DFT results

Crystal & Space group & Case & Functional & Result \\
\hline
Mn3RhN antiperovskite & - & (310) facet & r2SCAN & surface energy σ 1.79 J m⁻² \\
Ti2MnFe3 & P6_3/mmc & (11-22) facet & r2SCAN & surface energy σ 2.40 J m⁻² \\
LiVMoO6 & Cm & - & the RPA on the volume (on r2SCAN's orbitals) & V0 (RPA) 11.58 A^3/atom \\
ReCoBe & Imma & - & r2SCAN & largest local moment 0.96 μB; μ_0M_s 0.33 T; modulus of the electron spin polarization P(EF) 54 %; energy of the lowest non-ferromagnetic order relative to the ferromagnetic state 5 meV per magnetic atom \\
SrCaSi & Pnma & start: r²SCAN & GW (G0W0 from r2SCAN) & calculated electronic band gap 1.00 eV \\
MgV2O5 & Cmcm & - & spin-polarised G0W0 from HSE06 (with r2SCAN+U's spin-orbit coupling added) & splitting between majority- and minority-spin CBMs (HSE06-based G0W0, SOC included) 0.00 eV; G0W0(HSE06) quasiparticle gap including SOC 4.74 eV; energy of the lowest unoccupied d state above the CBM (G0W0 on HSE06, with SOC) 0.00 eV \\
Ba4P2O & I4/mmm & - & the RPA on formation and cohesion (on r2SCAN's orbitals) & RPA cohesive energy 3.99 eV atom⁻¹; random-phase-approximation (RPA) formation energy -1.65 eV atom⁻¹ \\
RbCuO2 & Cmcm & - & r2SCAN+U & ρ_calc 3.87 g/cm³; energy relative to the most stable decomposition products -32 meV atom⁻¹ \\
beta-SiB3 & - & - & r2SCAN & G 139 GPa; Young's modulus 325 GPa \\
Fe3NiP2 & Pmc2_1 & - & r2SCAN & ΔHf -0.32 eV atom⁻¹ \\
Ca2VO3 & Immm & - & r2SCAN+U & B0 120 GPa \\
LaRhPdGe2 & P4/nmm & - & r2SCAN & net magnetization 0.00 μB per atom \\
CsCdAs & P4/nmm & - & the RPA on a second structure type (on r2SCAN's orbitals) & RPA relative energy of the half-Heusler phase 534 meV atom⁻¹ \\
CsNa2FeO3 & Cmcm & - & r2SCAN+U, by a search for non-collinear orders & net magnetisation with non-collinear spins allowed 0.00 μB per formula unit \\
Bi8Se3 & R-3m & - & HSE06 & calculated electronic band gap 0.00 eV \\
NaCaMgAlSi4O12 & C2 & - & r2SCAN & B0 129 GPa \\